Within rigid-ion Morse (force field), Zn₂SiO₄ (Pbam, #55) is found to have a frequency of the lowest Γ-point optical mode (negative values denote imaginary frequencies) of 98.92 cm^-1.

L10 NiPd (P4/mmm, #123) was studied in PET-OMat-S (machine-learned potential), where its frequency of the lowest Γ-point optical mode (negative values denote imaginary frequencies) equals 180.6 cm^-1.

Hg₅Se₄Te (I4̄m2, #119) was studied in DFT (PBEsol), where its frequency of the lowest Γ-point optical mode (negative values denote imaginary frequencies) equals 16.52 cm^-1.

Within EAM (force field), W₃Ag₂ intermetallic (Fmmm, #69) is found to have a frequency of the lowest Γ-point optical mode (negative values denote imaginary frequencies) of 29.86 cm^-1.